First-principles data

compound, case, theory, remark, result
interstitial H near the interface of amorphous HfO2 on amorphous InGa3Zn2O8, "3.3 Å into the amorphous InGa3Zn2O8 from interface 2, bonded to 1 O at charge +1, bonded to 1 O at charge -1", hybrid DFT (HSE06), "one site in one model; the H stays a proton, with its electrons on the stack's own atoms; a charge may be bound only by the small cell; this method missed its lab check", "A_iso(67Zn) of the atom with the highest spin population, q = 0 325.4 MHz"
near-interface oxygen vacancy in a-Al₂O₃/a-InGa₃Zn₂O₈, "mixed Ga/Zn coordination (1 Ga, 2 Zn), 1.6 Å inside a-InGa₃Zn₂O₈ from interface 2", hybrid DFT (HSE06), one site in one model; this method missed its lab check, "A_iso(67Zn) of the atom with the highest spin population, q = +1 303.0 MHz"
interstitial H near the interface of amorphous SiO2 on amorphous InGaZnO4 (model 2), "0.4 Å into the amorphous SiO2 from interface 2, bonded to 1 O at charge +1, bonded to 1 Zn at charge -1", hybrid DFT (HSE06), "one site in one model; the H stays a proton, with its electrons on the stack's own atoms; this method missed its lab check", "A_iso(67Zn) of the atom with the highest spin population, q = 0 903.1 MHz"